Calculated properties

* extra Al atom in OSG (SiCOH) in which one quarter of the bridges are CH2, charge +1, mean over cells: RPA on r2SCAN's orbitals (remark: not checked against measurements; the glass is a bond-switching model; an electronic state is unsure; from 1 of 3 cells) change from r2SCAN in the barrier to migrate 10 Å from the lowest site 0.14 eV
* additional potassium atom in the amorphous Ta2O5 matrix, charge +1, mean over cells: RPA on r2SCAN's orbitals (remark: not checked against measurements; a learned potential made the glass; a lower path may be missing; from 1 of 3 cells) change from r2SCAN in the barrier to migrate 10 Å from the lowest site 0.03 eV
* copper interstitial in amorphous SiBCN with 8% hydrogen, charge +1, mean over cells: RPA on r2SCAN's orbitals (remark: not checked against measurements; the glass is a bond-switching model; the guest binds to a flaw of the glass in some cells; may be too low, as a lower state was found; from 1 of 3 cells) change from r2SCAN in the barrier to migrate 10 Å from the lowest site -0.43 eV
* additional copper atom in the amorphous LaAlO3 matrix, charge +1, mean over cells: RPA on r2SCAN's orbitals (remark: not checked against measurements; a learned potential made the glass; from 1 of 2 cells) change from r2SCAN in the barrier to migrate 10 Å from the lowest site 0.23 eV
* an extra Al atom in amorphous SrTiO3, charge +3, mean over cells: RPA on r2SCAN's orbitals (remark: not checked against measurements; a learned potential made the glass; a lower path may be missing; from 1 of 2 cells) change from r2SCAN in the barrier to migrate 10 Å from the lowest site 0.00 eV
* added copper atom in amorphous SiO2 of low density, charge +1, mean over cells: RPA on r2SCAN's orbitals (remark: not checked against measurements; the glass is a bond-switching model; from 1 of 2 cells) change from r2SCAN in the barrier to migrate 10 Å from the lowest site 0.06 eV
* an extra Na atom in amorphous Nb2O5, charge +1, mean over cells: RPA on r2SCAN's orbitals (remark: not checked against measurements; a learned potential made the glass; from 1 of 2 cells) change from r2SCAN in the barrier to migrate 10 Å from the lowest site -0.10 eV
* one Cu interstitial in carbon-doped oxide (SiCOH) with a methyl-to-Si ratio of 1/3, charge +1, mean over cells: RPA on r2SCAN's orbitals (remark: not checked against measurements; the glass is a bond-switching model; from 1 of 3 cells) change from r2SCAN in the barrier to migrate 10 Å from the lowest site 0.02 eV